DFT results

## gas-phase dissociative ionization e⁻ + SiMe(NMe2)3 → SiMe(NMe2)2 + NMe2⁺ + 2 e⁻
ωB97M-V//ωB97X-D3(BJ) results
remark: not checked against measurements; a ground state's spin is unsure; the ion is taken intact, though it has a lower isomer
E$_{th}$ (thermochemical, 0 K): 13.10 eV

## amorphous HfO$_{2}$ film surface with an areal OH density of 6.7/nm², full inhibitor layer of (diethylamino)trimethylsilane (bound by SiMe3(NEt2) + H* → SiC3H9* + C4H11N), supercell area 1.19 nm², surface density 2.5 molecules per nm²
r2SCAN+rVV10 results
remark: one patch of a glass that a learned potential made
top of the occupied states of the slab on the absolute (vacuum) energy scale: -5.58 eV
lowest unoccupied eigenvalue of the slab, aligned to the vacuum level: -1.20 eV

## amorphous Ta2O5 with 4.7 OH per nm², reaction [C5H7O2]* + Hf(NMe2)4 → NMe2* + [C5H7O2]Hf(NMe2)3* (Hf(NMe2)4 = tetrakis(dimethylamido)hafnium) at a full inhibitor layer of acetylacetone (enol) (bound by Hacac + OH* → C5H7O2* + H2O; 3.1 per nm²), 1.27 nm² cell
r2SCAN+rVV10 results
remark: an unconfirmed saddle; one patch of a glass that a learned potential made; the slab has a lower form
partial charge of the reacting Ta atom at the transition state from Bader analysis: 2.97 e
partial charge of the reacting O atom at the transition state from Bader analysis: -1.26 e
partial charge of the reacting Hf atom at the transition state from Bader analysis: 2.48 e
partial charge of the reacting N atom at the transition state from Bader analysis: -1.25 e

## zinc blende AlN co-doped with 16.7% B and 16.7% Y on the cation sites, 0 GPa, Al$_{32}$B$_{8}$Y$_{8}$N$_{48}$ quasirandom supercell, single configuration
DFT-PBEsol results
remark: not checked against measurements
energy relative to the wurtzite-type (B4) structure: 54.9 meV per formula unit

## gas-phase reaction BH2(OEt) → BH2 + OEt
a collision-limit estimate on ωB97M(2)//PBE0-D3(BJ) results
remark: not checked against measurements
common logarithm of an upper bound on the high-pressure-limit rate constant in s⁻¹ at 200 °C: -46.1
common logarithm of an upper bound on the high-pressure-limit rate constant in s⁻¹ at 300 °C: -34.7
common logarithm of an upper bound on the high-pressure-limit rate constant in s⁻¹ at 400 °C: -26.7

## removal of SiH$_{3}$ from gaseous SeH(SiH$_{3}$) to leave SeH
CCSD(T)//ωB97X-D3(BJ) results
remark: not checked against measurements
bond strength (BDE, 0 K): 3.19 eV

## CCHCO/Mo(110)
rev-vdW-DF2 results
remark: this method missed its lab check
ΔE$_{f}$ (vs. CH$_{4}$(g), H$_{2}$O(g), H$_{2}$(g)): 2.42 eV

## the aqueous reaction H2O2 + Ge(OH)3(OGe(OH)3) → Ge(OH)3(OOH) + Ge(OH)4, undissociated molecules at 1 mol/L in pure water, no explicit solvent
PBE0-D3(BJ)/SMD//B3LYP-D4 results
remark: checked against only a few measurements
change in Gibbs energy on reaction at 25 °C: 15.0 kJ/mol